First-principles data

Within r2SCAN+rVV10, Cs2CoTiS4 (#70) is found to have a magnitude of e²qQ/h at the Co site of 65.4 MHz, a max. NQR freq. (Co) of 14.0 MHz, a main component V_zz of the EFG tensor at Ti of -2.44 ×10²¹ V/m², an electric field gradient asymmetry η at the titanium nucleus of 0.35, a magnitude of e²qQ/h at the Ti site of 14.6 MHz and a max. NQR freq. (Ti) of 3.09 MHz.